| formula | symmetry | method | reflectance at 450 nm [%] | reflectance at 550 nm [%] | reflectance at 633 nm [%] | reflectance at 650 nm [%] |
|---|---|---|---|---|---|---|
| ZrRhZn | Cmcm | r2SCAN | 45 | 44 | 49 | 51 |
| Sc8CAs3Se4 | #166 | r2SCAN | 34 | 34 | 32 | 32 |